Task: estimate the r²SCAN result for Al5P3As2 (Imm2) (remark: doubtful).
Answer: mean electron effective mass 0.32 m_e

Q: What does PBEsol give for CsLi2RhCl6 (R-3) (remark: doubtful)?
A: The mean electron effective mass is 2.37 m_e.

Q: What does AM05 give for AgTlGeCl$_6$ (P312, trigonal)?
A: The mean electron effective mass is 1.29 m_e.

Task: estimate the r²SCAN result for Ag$_2$NaIrH$_6$ (Fm$\bar{3}$m, cubic).
Answer: mean electron effective mass 0.60 m_e

Q: What does HSE06 give for CdAg$_2$SnTe$_4$ (I$\bar{4}$2m, tetragonal)?
A: The mean electron effective mass is 0.07 m_e.

Task: estimate the HSE06 result for Sn$_2$NiF$_6$ (P$\bar{3}$, trigonal).
Answer: mean electron effective mass 1.39 m_e

Task: estimate the LDA result for RbKBaSrCl$_6$ (R3, rhombohedral).
Answer: mean electron effective mass 0.45 m_e

Q: What does SCAN+rVV10 give for TlGaSSe (C2/m)?
A: The mean electron effective mass is 0.24 m_e.

Task: estimate the r²SCAN result for SnTiO$_3$ (P2$_1$/m, monoclinic) (remark: doubtful).
Answer: mean electron effective mass 3.41 m_e

Task: estimate the rVV10 result for Mg3ZnCd2Cl6 (C2/m) (remark: doubtful).
Answer: mean electron effective mass 0.49 m_e

Task: estimate the revTPSS result for CsLaO$_2$ (R3m, rhombohedral).
Answer: mean electron effective mass 0.56 m_e

Task: estimate the PBEsol result for GeHf$_2$C$_3$ (P3m1, trigonal) (remark: doubtful).
Answer: mean electron effective mass 0.57 m_e

Task: estimate the PBEsol result for Na2Li2Zn2SeS3 (Cm).
Answer: mean electron effective mass 0.19 m_e

Task: estimate the r²SCAN result for Sn$_2$Pb$_2$S$_3$Se (Cm, monoclinic) (remark: doubtful).
Answer: mean electron effective mass 0.40 m_e

Task: estimate the HISS result for In$_3$AlSbPAs$_2$ (Cm, monoclinic).
Answer: mean electron effective mass 0.09 m_e

Task: estimate the TM result for PoAlGaS$_4$ (I$\bar{4}$, tetragonal).
Answer: mean electron effective mass 0.39 m_e

Task: estimate the r²SCAN result for Ga5AlAs4Sb2 (Pmm2) (remark: doubtful).
Answer: mean electron effective mass 0.06 m_e

Task: estimate the optB86b-vdW+U result for MgZn4O5 (R-3m).
Answer: mean electron effective mass 0.24 m_e

Q: What does r²SCAN give for Ca$_4$AsSbO (I4mm, tetragonal)?
A: The mean electron effective mass is 0.27 m_e.

Task: estimate the rVV10 result for B$_4$Se$_4$Cl$_3$F (Amm2, orthorhombic).
Answer: mean electron effective mass 0.63 m_e

Task: estimate the LDA result for Pb3SnTe4 (R-3m) (remark: doubtful).
Answer: mean electron effective mass 0.12 m_e

Q: What does r²SCAN give for Tl3In2P3S3 (Pmm2)?
A: The mean electron effective mass is 0.08 m_e.

Task: estimate the PBEsol+U result for Mg$_2$Zn$_3$S$_4$Se (Imm2, orthorhombic).
Answer: mean electron effective mass 0.19 m_e

Q: What does r²SCAN give for BeCd$_2$ZnSe$_4$ (R3m, rhombohedral)?
A: The mean electron effective mass is 0.14 m_e.